Crystal; Symmetry; Functional; Result
thallium indium chloride (TlInCl2); Amm2; HSE06; computed band gap 2.0 eV
potassium calcium zinc telluride (K4CaZnTe4); I222; HSE06; computed minimum direct band gap 3.07 eV
potassium iridium arsenide (KIr2As2); I4/mmm; r2SCAN+rVV10; heat of formation -0.5 eV per atom
lithium aluminum chloride (Li3AlCl6); R3; r2SCAN+rVV10; heat of formation -2.0 eV per atom
CsTe2O6; R-3m; r²SCAN; heat of formation -1.3 eV per atom
Pd-Be compound PdBe2; I4/mmm; r²SCAN; mean atomic volume 10 Å³/atom
sodium lithium palladium phosphide (NaLiPdP2); Cmcm; r2SCAN+rVV10; heat of formation -0.6 eV per atom
sphalerite-type CdSe; -; GGA-PBEsol; PBEsol percentage of the other modes' thermal expansion cancelled at 300 K by phonons that stiffen on expansion 58 %
Ge2MoSe2F4; P-6m2; rev-vdW-DF2; heat of formation -1.5 eV per atom
lithium calcium magnesium fluoride (Li8Ca3MgF16); P4mm; r²SCAN; total magnetic moment per atom 0.0 μ_B/atom
PbMnTeI2; P3m1; r2SCAN+rVV10; "electron DOS mass 1.62 m0; effective electron mass m_n* in the direction of lowest mass 0.55 m0; energy separation to the next conduction band at the CBM 0.52 eV; hole density-of-states effective mass 1.65 m0; smallest principal effective mass of holes 0.48 m0; m_h* along the heaviest direction 1.63 m0"
cobalt iridium nitride (Co3IrN); Pm-3m; r²SCAN; "rms Fermi velocity 3.01 10⁵ m/s; difference in squared plasma frequency (majority spin minus minority spin) -5.0 eV²"